First-principles data

With RPBE//rev-vdW-DF2, we obtain for the reaction HfH(cyclo[CCHCHCHCH])(Cp)* → HfH(Cp)* + cyclo[CCHCHCHCH]* on Hf/N-terminated HfN(100) (remark: this method puts whole depositions too far uphill) a ΔrE for separately adsorbed species of 1.11 eV.